First-principles data

Compound & Symmetry & Case & Method & Result \\
\hline
KBa4Sb3O & I4/mcm, No. 140 & neutral K-site vacancy (V_K), K-rich & r2SCAN+rVV10 & unrelaxed formation energy 2.19 eV; change of net moment 0.9 μB \\
zircon-type GdVO4 & - & neutral O-site vacancy (v_O), O-rich & r²SCAN & unrelaxed formation energy 5.94 eV; change of net moment 0.0 μB \\
magnesium iridium silicide (MgIr3Si7) & R-3c, No. 167 & neutral Ir-site vacancy (V_Ir), Ir-rich & r²SCAN & unrelaxed formation energy 4.57 eV; change of net moment 0.0 μB \\
calcium nickel germanide (CaNi2Ge2) & I4/mmm, No. 139 & neutral Ni-site vacancy (V_Ni), Ni-rich & r²SCAN & unrelaxed formation energy 1.16 eV; change of net moment 0.0 μB \\
thulium telluride (Tm2Te3) & Fddd, No. 70 & neutral Tm-site vacancy (V_Tm), site 16g at 0.12 0.12 0.38, Tm-rich & r2SCAN+rVV10 & unrelaxed formation energy 6.47 eV \\
yttrium ruthenium silicide (Y3RuSi3) & C2/m, No. 12 & neutral Y-site vacancy (V_Y), site 4i at 0.1 0 0.92, Y-rich & r²SCAN & unrelaxed formation energy 3.46 eV; change of net moment 0.3 μB \\
intermetallic Fe7Ir & P4/mmm, No. 123 & neutral Fe-site vacancy (V_Fe), site 1b at 0 0 0.5, Fe-rich & r²SCAN & unrelaxed formation energy 2.16 eV; change of net moment -1.7 μB \\
intermetallic WFe4Pt5 & P4/mmm, No. 123 & neutral Fe-site vacancy (V_Fe), site 2g at 0 0 0.4, Fe-rich & r²SCAN & unrelaxed formation energy 1.67 eV; change of net moment 2.7 μB \\
wurtz-stannite Cu2MgSiS4 & - & neutral Cu-site vacancy (V_Cu), Cu-rich & r²SCAN & unrelaxed formation energy 0.82 eV \\
La6BO6N3 & Cmcm, No. 63 & neutral N-site vacancy (V_N), site 4c at 0 0.7 0.25, N-rich & r²SCAN & unrelaxed formation energy 3.53 eV \\
nickel rhodium tin boride (Ni2Rh4Sn2B) & I4/mmm, No. 139 & neutral B-site vacancy (V_B), B-rich & r²SCAN & unrelaxed formation energy 1.87 eV; change of net moment 2.6 μB \\
wurtzite AlSb & - & neutral Al-site vacancy (V_Al), Al-rich & r2SCAN+rVV10 & unrelaxed formation energy 3.15 eV \\
iron aluminum silicide (Fe3Al2Si3) & P-1, No. 2 & neutral Si-site vacancy (V_Si), site 2i at 0.28 0.04 0.53, Si-rich & r²SCAN & unrelaxed formation energy 2.68 eV; change of net moment 1.9 μB \\
Ca4Ti3O10 & Pbca & neutral Ca vacancy, site 8c at 0.01 0.54 0.79, Ca-rich & r²SCAN & unrelaxed formation energy 10.49 eV \\
tungsten cobalt phosphide (WCoP) & Pnma, No. 62 & neutral Co-site vacancy (V_Co), Co-rich & r²SCAN & unrelaxed formation energy 1.31 eV; change of net moment 0.0 μB \\
lithium uranium oxide (Li6UO6) & R-3m, No. 166 & neutral Li-site vacancy (V_Li), Li-rich & r²SCAN & unrelaxed formation energy 5.11 eV; change of net moment 1 μB \\